- CuHgGeF6 (C2): r2SCAN E_form -2.05 eV/atom